DFT results

barium dysprosium bismuth oxide Ba<sub>2</sub>DyBiO<sub>6</sub> (space group Fm-3m) by r2SCAN -> electron band mass 0.44 mₑ
sodium dysprosium bismuth selenide Na<sub>3</sub>DyBi<sub>2</sub>Se<sub>6</sub> (space group C2/m) by r2SCAN+rVV10 -> electron band mass 0.49 mₑ